DFT results

1. In$_{6}$Sb$_{2}$Se$_{3}$S (No. 38): r²SCAN (remark: doubtful: the cell and its end members may not have kept one structure) ΔH$_{mix}$ relative to In$_{3}$SbSe$_{2}$ (I4/mmm) and In$_{3}$SbS$_{2}$ (I4/mmm) 1.059 meV/atom